Computed values

Within DD-r2SCANH, NaH$_{2}$I (P2$_{1}$/m) is found to have a computed smallest direct gap of 7.514 eV.

Within r²SCAN, Ti$_{3}$CuZn$_{2}$ (P4/mmm) is found to have a lattice constant a of 2.793 Å, a lattice constant c of 11.52 Å, a density of 6.245 g/cm³ and a mean distance to the nearest neighbour of 2.740 Å.

Within r²SCAN, AgCuGa2 (I-4m2) is found to have a volume of 15.3 Å³/atom.

Within LDA, KTlO$_{2}$ (P6$_{3}$/mmc) is found to have a formation energy of -1.27 eV/atom.

Al$_{2}$PSb (P3m1) was studied in mBJ+SOC, where its computed smallest direct gap equals 0.715 eV.

Within SG4, Hf$_{2}$ZrRh (P4/mmm) is found to have a lowest optical phonon at the zone centre (negative if imaginary) of 84.10 cm⁻¹.

BaMgZnGa$_{2}$ (I$\bar{4}$m2) (+2% axial strain along [110] at fixed cross-section) was studied in MACE-MPA-0 (machine-learned potential), where its energy relative to the unstrained cell equals 1.780 meV/atom and its uniaxial stress, positive in tension equals 1.135 GPa.

Within LDA, MgZn$_{4}$O$_{5}$ (I$\bar{4}$) is found to have an elastic Debye temperature of 381.4 K.

Within r2SCAN+rVV10, LuH$_{2}$I (R$\bar{3}$m) is found to have a volume of 16.7 Å³/atom.

Ti$_{4}$CoSi (I422) was studied in LAK (remark: doubtful: it includes the strain energy of another functional's geometry), where its formation energy equals -0.31 eV/atom.

Within PET-MAD-S 1.6 (machine-learned potential), AgCd$_{2}$Ga (R3m) is found to have an elastic constant C44 of 9.66 GPa, a Poisson's ratio (Hill average) of 0.436, a longitudinal speed of sound in a polycrystal of 2.902 km/s, a transverse speed of sound in a polycrystal of 0.975 km/s and an elastic Debye temperature of 123.1 K.

GaCoF$_{6}$ (R$\bar{3}$) was studied in LDA, where its magnetic moment equals 0.50 μB/atom.

Within HSE, HfNi$_{2}$Si$_{2}$ (I4/mmm) (at p = 20 GPa) is found to have a lowest optical phonon at the zone centre (negative if imaginary) of 171.6 cm⁻¹.

AlB$_{5}$P$_{5}$As (Pm) (uniaxial [010] strain of -1%) was studied in GFN1-xTB (tight binding), where its volume equals 13.5 Å³/atom.

Within TASK, InAl$_{3}$SbAs$_{3}$ (Pm) is found to have a computed band gap of 1.71 eV.

Within rVV10, Sn$_{3}$S$_{4}$Se$_{2}$ (Cm) (remark: doubtful) is found to have an electron effective mass of 0.33 m_e.